{"compound": "Ba2IrO4", "space_group": "I4/mmm", "system": "nitrogen-for-oxygen substitution (next to 1 Ir), substituted fraction x = 1/20", "method": "r2SCAN meta-GGA", "mean density of states in a window of roughly ±0.4 eV centred on EF [states/eV per atom]": 0.480}
{"compound": "TaW", "system": "(100) film, about 8 Å thick, with Nb for the outermost Ta", "method": "GGA-PBE", "mean NN distance [angstrom]": 2.695, "separation of the outermost nuclei along the surface normal [angstrom]": 6.355, "distance from a substituent to the closest unsubstituted atom of the slab [angstrom]": 2.737}